Calculated properties

r2SCAN meta-GGA run on monoclinic (P21/c) ZrO2 with Al on 3.12% of the cation sites and V on 3.12% of the cation sites, stress-free, one quasi-random Zr30AlVO64 cell (remark: not checked against measurements) finished: direction-averaged optical permittivity = 4.90
DFT (PBEsol) run on Na-doped monoclinic HfO2 (P21/c) with Na on 6.25% of cation sites and charge-compensating vacancies on 4.69% of O sites, zero pressure, one Hf30Na2O61 SQS (remark: not checked against measurements) finished: direction-averaged optical permittivity = 4.74
DFT-LDA run on polar orthorhombic HfO2 (space group Pca2_1) with 6.25% of the cations replaced by La and 3.12% of the anions replaced by H, zero pressure, one Hf30La2O62H2 SQS (remark: not checked against measurements) finished: direction-averaged optical permittivity = 5.17
r2SCAN+rVV10 run on Gd-doped tetragonal (P42/nmc) ZrO2 with Gd on 12.5% of cation sites and compensating vacancies on 3.12% of O sites, lattice-matched to the polar phase's (001) plane under +2% biaxial strain, own minimum-energy orientation, cation disorder from a single Zr28Gd4O62 SQS (remark: not checked against measurements; the tetragonal cell is distorted, and is tetragonal only on average) finished: direction-averaged optical permittivity = 4.80
r2SCAN+rVV10 run on t-ZrO2 (P42/nmc) doped with N and H at 1.56% and 1.56% of the anion positions, respectively, Zr32O62NH cell at its equilibrium lattice parameters (remark: not checked against measurements) finished: direction-averaged optical permittivity = 5.18
r2SCAN+rVV10 run on monoclinic (P21/c) Hf0.5Zr0.5O2 with S on 1.56% of the anion sites, stress-free, one quasi-random Hf16Zr16O63S cell (remark: not checked against measurements) finished: direction-averaged optical permittivity = 4.86
r2SCAN meta-GGA run on polar orthorhombic (Pca21) ZrO2 with Si on 3.12% of the cation sites and Ti on 3.12% of the cation sites, stress-free, one quasi-random Zr30SiTiO64 cell (remark: not checked against measurements; the polar phase is strongly distorted) finished: direction-averaged optical permittivity = 5.00
r2SCAN+rVV10 run on tetragonal (P42/nmc) ZrO2 with Al on 12.5% of the cation sites and compensating vacancies on 3.12% of the O sites, clamped to the polar phase's (001) plane at -2% biaxial strain, in its own lowest orientation, one quasi-random Zr28Al4O62 cell (remark: not checked against measurements; the tetragonal cell is distorted, and is tetragonal only on average) finished: direction-averaged optical permittivity = 4.84
DFT (PBEsol) run on Mg-doped tetragonal (P42/nmc) Hf0.25Zr0.75O2 with Mg on 6.25% of cation sites and compensating vacancies on 3.12% of O sites, zero pressure, one Zr23Hf7Mg2O62 SQS (remark: not checked against measurements) finished: direction-averaged optical permittivity = 5.30
DFT (PBEsol) run on tetragonal (P42/nmc) Hf0.75Zr0.25O2 with Gd on 6.25% of the cation sites and compensating vacancies on 1.56% of the O sites, stress-free, one quasi-random Hf23Zr7Gd2O63 cell (remark: not checked against measurements) finished: direction-averaged optical permittivity = 5.23
r2SCAN+rVV10 run on Lu-doped tetragonal (P42/nmc) HfO2 with Lu on 6.25% of cation sites and compensating vacancies on 1.56% of O sites, lattice-matched to the polar phase's (111) plane under +2% biaxial strain, own minimum-energy orientation, cation disorder from a single Hf30Lu2O63 SQS (remark: not checked against measurements; the tetragonal cell is distorted, and is tetragonal only on average) finished: direction-averaged optical permittivity = 4.65
r2SCAN+rVV10 run on polar Pca2₁ phase of Hf0.5Zr0.5O2 with 12.5 cat.% Al and 6.25 cat.% Mo, zero pressure, one Hf13Zr13Al4Mo2O64 SQS (remark: not checked against measurements) finished: direction-averaged optical permittivity = 4.90
HSE06 hybrid DFT run on tetragonal (P42/nmc) HfO2 with Gd on 12.5% of the cation sites and F on 6.25% of the anion sites, stress-free, one quasi-random Hf28Gd4O60F4 cell (remark: not checked against measurements; the tetragonal cell is distorted, and is tetragonal only on average) finished: direction-averaged optical permittivity = 4.27
r2SCAN meta-GGA run on monoclinic Hf0.5Zr0.5O2, space group P21/c, with Si on 6.25% and Ce on 6.25% of cation sites, zero pressure, one Hf14Zr14Si2Ce2O64 SQS (remark: not checked against measurements) finished: direction-averaged optical permittivity = 4.71
r2SCAN+rVV10 run on tetragonal (P42/nmc) HfO2 co-doped with 3.12 at.% Ba and 3.12 at.% W (cation basis), zero pressure, one Hf30BaWO64 SQS (remark: not checked against measurements; the tetragonal cell is distorted, and is tetragonal only on average) finished: direction-averaged optical permittivity = 4.78
DFT (PBEsol) run on tetragonal (P42/nmc) HfO2 with Mg on 3.12% of the cation sites and Nb on 6.25% of the cation sites, stress-free, one quasi-random Hf29Nb2MgO64 cell (remark: not checked against measurements; the cell is held, and may deform if free) finished: direction-averaged optical permittivity = 5.22
r2SCAN+rVV10 run on Pr-doped monoclinic Hf0.5Zr0.5O2 (P21/c) with Pr on 12.5% of cation sites and charge-compensating vacancies on 3.12% of O sites, zero pressure, one Hf14Zr14Pr4O62 SQS (remark: not checked against measurements) finished: direction-averaged optical permittivity = 4.64
HSE06 hybrid DFT run on polar Pca2₁ phase of Hf0.5Zr0.5O2 with 6.25 cat.% Mg and 12.5 cat.% Ta, zero pressure, one Hf13Zr13Ta4Mg2O64 SQS (remark: not checked against measurements) finished: direction-averaged optical permittivity = 4.56